compound; space group; case; method; remark; result
trigonal CoNi₂Si₆; No. 164; (0001)-plane biaxial strain: +1.5%; PET-MAD-S 1.6 (machine-learned potential); -; mean atomic volume 13.0 Å³ per atom
monoclinic ordered WSe₀.₂₅S₁.₇₅; No. 8; -; PBE+D3(BJ); doubtful; electron effective mass 0.49 m₀